* BeAl₂SiN₄ [I4̄2m, no. 121]: OFR2 (remark: doubtful) hole effective mass m_h* harmonically averaged over directions 0.706 m_e
* Ti4NiPt3Ge4 [P-43m]: r²SCAN hole effective mass m_h* harmonically averaged over directions 0.659 m_e, Voigt–Reuss–Hill shear modulus 72.52 GPa, E_Hill 189.7 GPa, ω_max(Γ) of the simulation cell 302.5 cm-1, enthalpy of mixing ΔH_mix from the F4̄3m end members TiPtGe and TiNiGe 14.73 meV atom⁻¹, ν (Hill average) 0.308
* Cs₂TlCl₅ [I4mm, no. 107]: r²SCAN hole effective mass m_h* harmonically averaged over directions 2.320 m_e
* K₃Ag₃AsP [R3m, no. 160]: TASK hole effective mass m_h* harmonically averaged over directions 0.656 m_e
* RbBeBr₂Cl [Cmc2₁, no. 36]: PBEsol (remark: doubtful) hole effective mass m_h* harmonically averaged over directions 1.351 m_e
* BaSrHfS₄ [P2₁/m, no. 11]: EV93 (remark: doubtful) hole effective mass m_h* harmonically averaged over directions 1.630 m_e
* SrTeO₄ [R3̄m, no. 166]: PBEsol+U (remark: doubtful) hole effective mass m_h* harmonically averaged over directions 2.425 m_e
* BaSrMg₂SeS₃ [Pmm2, no. 25]: MS1 hole effective mass m_h* harmonically averaged over directions 0.639 m_e, enthalpy of mixing ΔH_mix from the Pmm2 end members Ba₂Mg₂SeS₃ and Sr₂Mg₂SeS₃ 10.13 meV atom⁻¹
* MgGa₂Se₃Te [P1, no. 1]: SCAN+rVV10 hole effective mass m_h* harmonically averaged over directions 0.398 m_e
* AgGaSiSe₄ [I4̄, no. 82]: r²SCAN hole effective mass m_h* harmonically averaged over directions 0.877 m_e
* Sr2AgO2I [R-3m]: r²SCAN hole effective mass m_h* harmonically averaged over directions 0.729 m_e
* InGaAlP₂As [Cm, no. 8]: LDA hole effective mass m_h* harmonically averaged over directions 0.171 m_e
* ScYSe₃ [P2₁/m, no. 11]: r²SCAN hole effective mass m_h* harmonically averaged over directions 0.568 m_e
* MgZnSi₂Sb₂P₂ [C2, no. 5]: N12 hole effective mass m_h* harmonically averaged over directions 0.231 m_e, enthalpy of mixing ΔH_mix from the I4̄ end members MgZnSi₂P₄ and MgZnSi₂Sb₄ 61.22 meV atom⁻¹
* CsMg₄PAs₂ [P4/mmm, no. 123]: mBJ hole effective mass m_h* harmonically averaged over directions 1.237 m_e
* Hf2PtSe6 [R-3]: rVV10 hole effective mass m_h* harmonically averaged over directions 0.313 m_e, Voigt–Reuss–Hill shear modulus 16.63 GPa, E_Hill 42.93 GPa, second-order elastic constant C11 86.92 GPa, second-order elastic constant C12 32.05 GPa
* TiSi₃C₄ [P4̄m2, no. 115]: GFN1-xTB (tight binding) hole effective mass m_h* harmonically averaged over directions 1.222 m_e, Voigt–Reuss–Hill shear modulus 85.66 GPa, E_Hill 222.6 GPa, second-order elastic constant C11 362.8 GPa, second-order elastic constant C12 75.36 GPa
* Cu₃AlGa₂S₆ [C2/m, no. 12]: r²SCAN (remark: doubtful) hole effective mass m_h* harmonically averaged over directions 0.670 m_e
* NaLi2Ag3C6 [R32]: LDA hole effective mass m_h* harmonically averaged over directions 1.166 m_e, enthalpy of mixing ΔH_mix from the P6̄m2 end members LiAgC₂ and NaAgC₂ -1.354 meV atom⁻¹, Voigt–Reuss–Hill shear modulus 15.80 GPa, E_Hill 42.49 GPa, ω_max(Γ) of the simulation cell 2004 cm-1, ν (Hill average) 0.344
* ZnTl₂Se₄ [P4̄2m, no. 111]: r²SCAN hole effective mass m_h* harmonically averaged over directions 0.156 m_e
* K₃Ag₃P₂ [R3̄m, no. 166]: LDA hole effective mass m_h* harmonically averaged over directions 0.431 m_e
* CsGaSe₂ [C2/c, no. 15]: optB88-vdW hole effective mass m_h* harmonically averaged over directions 1.491 m_e
* LiZrIrGe [F4̄3m, no. 216]: vdW-DF-cx hole effective mass m_h* harmonically averaged over directions 0.639 m_e
* HfNb₂WO₁₀ [P4mm, no. 99]: mBEEF (remark: doubtful) hole effective mass m_h* harmonically averaged over directions 0.579 m_e
* SnSi5 [P3m1]: mBEEF hole effective mass m_h* harmonically averaged over directions 0.211 m_e
* MgCdSn₂P₂As₂ [P1, no. 1]: LDA hole effective mass m_h* harmonically averaged over directions 0.124 m_e, enthalpy of mixing ΔH_mix from the Cc end members MgSnPAs and CdSnPAs -0.381 meV atom⁻¹
* Pb₄CdSTe₄ [R3̄m, no. 166]: r²SCAN+SOC (remark: doubtful: the gap is so narrow that the bands may be inverted) hole effective mass m_h* harmonically averaged over directions 0.091 m_e
* Ge5Si [P21]: optB88-vdW hole effective mass m_h* harmonically averaged over directions 0.234 m_e
* MgSnN₂ [Cm, no. 8]: PBEsol (remark: doubtful) hole effective mass m_h* harmonically averaged over directions 1.372 m_e
* InAl₄PAs₄ [R3m, no. 160]: PBEsol hole effective mass m_h* harmonically averaged over directions 0.240 m_e, Voigt–Reuss–Hill shear modulus 37.21 GPa, E_Hill 95.00 GPa, second-order elastic constant C11 127.4 GPa, second-order elastic constant C12 45.82 GPa
* NaLiNb2O4 [P-6m2], 2 + 2 superlattice: MGGAC hole effective mass m_h* harmonically averaged over directions 0.694 m_e
* RbTlCuAuI₄ [C2, no. 5]: PBEsol hole effective mass m_h* harmonically averaged over directions 1.716 m_e, ω_max(Γ) of the simulation cell 249.5 cm-1